Computed values

At the PBEsol ΔSCF on r2SCAN+rVV10 geometries level, a surface Ti atom (bonded to 3 O, and to 2 F of the adsorbate; 1.0 Å above the adsorbate-free surface's top heavy atom) beside reacted XeF2 (split into Xe (with no bond to the surface) and 2 × F (on Ti)) on O/TiN(111) (1 ML in bulk-continuation N sites, 1/3 of the O present as OH) (θ = 1.08 nm⁻²) (remark: its lab check passed, but had no case like this; an idealized termination; other products may be lower) shows a Ti 2p3/2 chemical shift referenced to the substrate's own Ti 2p3/2 line of 1.56 eV.
At the PBEsol ΔSCF on r2SCAN+rVV10 geometries level, a surface Ti atom (bonded to 8 Si, and to Br of the adsorbate; level with the adsorbate-free surface's top heavy atom) beside intact adsorbed HBr on bare TiSi₂ (001) substrate (C54 phase) (θ = 0.64 nm⁻²) (remark: its lab check passed, but had no case like this; the thin slab distorts; the surface is metastable, as it has a lower form; at best metastable, as a reacted form is lower) shows a Ti 2p3/2 chemical shift referenced to the substrate's own Ti 2p3/2 line of 0.48 eV.